Computed values

fully CH3-capped Si(111) (1:1 ratio of CH3 to top-layer Si), etch step (*Si)3Si(CH3) + H2O(g) + H2O(g) → (*Si)3Si(OH) + CH4(g) + H2O(g) (H2O replacing CH3, with a second H2O as the proton's relay), cell area 1.15 nm² by HSE06-D3(BJ)//r²SCAN+rVV10 (remark: not checked against measurements) -> coadsorption energy E_coads of both reactant molecules (negative = bound) -0.45 eV, net energy change from isolated reactants to isolated products -0.80 eV, energy of the adsorbed products relative to the separated reactants -1.19 eV, total desorption energy of the two gaseous products 0.38 eV
amorphous InGaZnO4 generated with a cooling rate of 270 K/ps, O atom (neighbours Ga at 1.77 Å (which has 4 O), Ga at 1.79 Å (4 O); 2.89 Å from the defect) at an O vacancy holding one H (charge -1; as H on metal; the missing O was bonded to 2 In and 2 Ga; nearest metals Ga at 1.8 Å, Ga at 2.3 Å, In at 2.5 Å, Zn at 3.4 Å and In at 3.5 Å) by r2SCAN (remark: not checked against measurements; a learned potential made the glass; the structure isn't a minimum in HSE06; it may ionize in a larger cell; metals trap two of the electrons, and in HSE06 such forms are almost never as stable as charge +1; includes a lasting rearrangement of the glass; without the cell's charged background, about 0.2 eV higher per unit of positive charge; with the core hole its sign may differ) -> initial-state O 1s core-level shift (CLS) from the mean O binding energy in the defect-free film -0.65 eV, O 1s binding energy shift without final-state effects, relative to the same atom in the absence of the defect -1.03 eV